{"compound": "Ga-site-doped GaP (F-43m) with 7.7×10²⁰ Si atoms per cm³ (3.12% of that sublattice)", "system": "neutral dopants on a regular lattice, r2SCAN cell of the dopant-free crystal, SOC off", "method": "LAK on r2SCAN geometries", "remark": "not checked against measurements", "Fermi level relative to the conduction band minimum in the rigid-band model of the undoped host with the same number of electrons [eV]": 0.212, "density of states at EF with the host bands unperturbed and EF shifted to give the same electron concentration [per eV per cm³]": 5.9e+21}
{"compound": "Al_Zn-doped MgZnO₂ (Pmc2_1, 3.12% of Zn sites, 6.6×10^20 cm^-3)", "system": "ordered alloy, periodically repeated neutral dopants, lattice constants fixed at the undoped r2SCAN values, no SOC", "method": "TASK on r2SCAN geometries", "remark": "not checked against measurements", "Fermi level relative to the conduction band minimum in the rigid-band model of the undoped host with the same number of electrons [eV]": 0.687, "density of states at EF with the host bands unperturbed and EF shifted to give the same electron concentration [per eV per cm³]": 1.6e+21}
{"compound": "Se-site-doped ZnSe (F-43m) with 3.4×10²⁰ I atoms per cm³ (1.56% of that sublattice)", "system": "neutral dopants on a regular lattice, r2SCAN cell of the dopant-free crystal, SOC off", "method": "DFT (r2SCAN)", "remark": "not checked against measurements", "electron Fermi energy (EF − Ec) with the donors replaced by host atoms and their electrons compensated by jellium [eV]": 0.878}
{"compound": "AlP (F-43m) with Se on 1.56% of the P sites (3.8×10²⁰ cm⁻³)", "system": "periodic array of neutral dopants, at the undoped r2SCAN lattice, no spin-orbit coupling", "method": "TASK on r2SCAN geometries", "remark": "not checked against measurements", "Fermi level relative to the conduction band minimum [eV]": 0.233}